Simulation summary

[DD-PBE0 on HSE06 geometries] monoclinic hafnia, Ta_i, charge 0, spin 1/2, about C1 symmetry, nucleus: Hf with 7 O at 2.12 to 2.26 Å and 1 Ta at 2.64 Å, 2.64 Å from the atom with the most spin (remark: hardly checked against measurements for such a metal; the orbital term is left out, and may be large; the isotropic part lacks core polarization): ¹⁷⁷Hf Fermi contact hyperfine interaction = 77.8 MHz, dipolar ¹⁷⁷Hf hyperfine coupling constant T (A∥ = a_iso + 2T) = 11.5 MHz